First-principles data

When a periodic (001) heterostructure of alternating SrTiO3 and BaZrO3 perovskite layers (1/1 cation-layer stacking, stress-free) is calculated with DFT-LDA (remark: not checked against measurements), the excess energy over a mechanical mixture of 0.5 perovskite SrTiO3 and 0.5 perovskite BaZrO3 is 137.6 meV per formula unit.